First-principles data

| Formula | Space group | System | Functional | Remark | Result | expt. |
|---|---|---|---|---|---|---|
| Zr₂Ta₃C₂N₃ | I4mm, #107 | - | MACE-MPA-0 (machine-learned potential) | - | lowest optical phonon at the zone centre (negative if imaginary) 40.72 cm⁻¹ | - |
| CdHg5S6 | Pm | - | PET-OMat-S (machine-learned potential) | - | lowest optical phonon at the zone centre (negative if imaginary) 24.96 cm⁻¹ | - |
| AlB2-type TaB2 | P6/mmm | +0.75% biaxial strain in the (0001) plane | DFT (LDA) | - | lowest optical phonon at the zone centre (negative if imaginary) 412.3 cm⁻¹ | - |
| TiSi (titanium monosilicide) | Cmmm, #65 | at 2.5 GPa | PET-OMat-S (machine-learned potential) | - | lowest optical phonon at the zone centre (negative if imaginary) 159.3 cm⁻¹ | - |
| ordered Ga₀.₅Al₀.₅P | R3m, #160 | - | DFT-PBEsol | - | lowest optical phonon at the zone centre (negative if imaginary) 89.46 cm⁻¹; mean electronic relative permittivity 9.466 | - |
| SrPbTi₂O₆ | Fm-3m, #225 | - | DFT-PBEsol | - | lowest optical phonon at the zone centre (negative if imaginary) -122.9 cm⁻¹ | - |
| In₅Al₂SbAs₆ | Imm2, #44 | - | PET-OMAD-S+D3(BJ) (machine-learned potential) | - | lowest optical phonon at the zone centre (negative if imaginary) 29.84 cm⁻¹ | - |
| Sn₂GeSe₆ | P-31m, #162 | - | DFT (LDA) | - | lowest optical phonon at the zone centre (negative if imaginary) 52.91 cm⁻¹ | - |
| HfV | P-6m2, #187 | - | PET-OMat-S (machine-learned potential) | - | lowest optical phonon at the zone centre (negative if imaginary) 97.83 cm⁻¹ | - |
| RuAg | P4/mmm, #123 | - | DFT-PBEsol | - | lowest optical phonon at the zone centre (negative if imaginary) 130.2 cm⁻¹ | - |
| Co2CuAl | P4/mmm | - | PET-OMat-S (machine-learned potential) | - | lowest optical phonon at the zone centre (negative if imaginary) 198.7 cm⁻¹ | - |
| ordered HgS₀.₅Se₀.₅ | P4/mmm, #123 | - | rVV10 | - | lowest optical phonon at the zone centre (negative if imaginary) 35.11 cm⁻¹ | - |
| ordered Cd₀.₂₅Zn₀.₇₅O | P3m1, #156 | +1.5% uniaxial strain along [0001] | PET-OMAD-S+D3(BJ) (machine-learned potential) | - | lowest optical phonon at the zone centre (negative if imaginary) 41.05 cm⁻¹ | - |
| Mo3Fe3Al2 | R-3m | - | MACE-MPA-0 (machine-learned potential) | - | lowest optical phonon at the zone centre (negative if imaginary) 92.61 cm⁻¹ | - |
| half-Heusler TiCoAs | - | at 5 GPa | r2SCAN+rVV10 | - | lowest optical phonon at the zone centre (negative if imaginary) 270.3 cm⁻¹ | - |
| GaP (gallium(III) phosphide) | P6₃mc, #186 | on the lattice of InP | DFT-PBE | - | lowest optical phonon at the zone centre (negative if imaginary) 81.10 cm⁻¹ | - |
| In8Te2Se3S3 | P3m1 | - | PET-OMat-S+D3(BJ) (machine-learned potential) | - | lowest optical phonon at the zone centre (negative if imaginary) 13.06 cm⁻¹ | - |
| MoCo2 | Fd-3m | - | DFT-PBEsol | - | lowest optical phonon at the zone centre (negative if imaginary) 31.56 cm⁻¹ | - |
| hcp Ag | P63/mmc | -1.5% biaxial strain in the (0001) plane | PBE+D3(BJ) | - | lowest optical phonon at the zone centre (negative if imaginary) 71.59 cm⁻¹ | - |
| ScInAl₂Se₆ | R3, #146 | - | MACE-MPA-0 (machine-learned potential) | - | lowest optical phonon at the zone centre (negative if imaginary) 62.50 cm⁻¹ | - |
| TlGaSSe | P-6m2, #187 | - | PET-OMAD-S+D3(BJ) (machine-learned potential) | - | lowest optical phonon at the zone centre (negative if imaginary) 21.61 cm⁻¹ | - |
| PbZnTe₂ | - | 2D sheet, -0.5% biaxial strain in its plane | PET-MAD-S 1.6 (machine-learned potential) | - | lowest optical phonon at the zone centre (negative if imaginary) 22.17 cm⁻¹ | - |
| CdCl₂ (cadmium(II) chloride) | R-3m, #166 | -1% biaxial strain in the (0001) plane | PBE+D3(BJ) | - | lowest optical phonon at the zone centre (negative if imaginary) 127.6 cm⁻¹; mean electronic relative permittivity 3.479; long-wavelength refractive index (mean over directions) 1.865; birefringence (extraordinary less ordinary index) -0.158 | unstrained CdCl2 (R-3m): refractive index = 1.85 (at 589 nm, middle principal value) |
| WMoS4 | - | sheet, -0.5% biaxial strain in its plane | Stillinger-Weber (force field) | - | lowest optical phonon at the zone centre (negative if imaginary) 142.1 cm⁻¹ | - |
| LiCl | P63mc | +3% shear strain between [0001] and [11-20] | PET-MAD-S 1.6 (machine-learned potential) | - | lowest optical phonon at the zone centre (negative if imaginary) 67.77 cm⁻¹ | - |
| LaYCu₂Sb₄ | P4mm, #99 | - | DFT (LDA) | - | lowest optical phonon at the zone centre (negative if imaginary) 31.81 cm⁻¹ | - |
| CaMn₂Se₄ | Fd-3m, #227 | - | MACE-MPA-0 (machine-learned potential) | - | lowest optical phonon at the zone centre (negative if imaginary) 52.27 cm⁻¹ | - |
| SnS₂ (tin(IV) sulfide) | - | 2D sheet, +3% biaxial strain in its plane | PBE+D3(BJ) | - | lowest optical phonon at the zone centre (negative if imaginary) 189.6 cm⁻¹ | - |
| Pd₂Ni₂GeSi | P-6, #174 | - | SevenNet-l3i5 (machine-learned potential) | - | lowest optical phonon at the zone centre (negative if imaginary) 39.50 cm⁻¹ | - |
| ordered MoS₁.₅Se₀.₅ | P3m1, #156 | +1.2% shear strain between [11-20] and [0001] | PET-OMAD-S+D3(BJ) (machine-learned potential) | - | lowest optical phonon at the zone centre (negative if imaginary) 37.26 cm⁻¹ | - |
| CuGaS₂ (copper gallium disulfide) | P4/mmm, #123 | -0.8% uniaxial strain along [001] | PBE+D3(BJ) | - | lowest optical phonon at the zone centre (negative if imaginary) 68.21 cm⁻¹ | - |
| TiMo₂NbO₈ | Immm, #71 | - | CHGNet 0.3.0 (machine-learned potential) | doubtful: it relaxed to a cell whose proportions differ from the given one's by over 8% | lowest optical phonon at the zone centre (negative if imaginary) -206.9 cm⁻¹ | - |